Calculated properties

According to RPBE at r2SCAN's lattice, Te on Si's site next to interstitial O in diamond cubic Si (Fd-3m) (charge 0, Cs symmetry) has an O–Si separation averaged over 2 neighbours of the defect's oxygen atom (64-site supercell, single-k-point sampling) of 1.639 angstrom.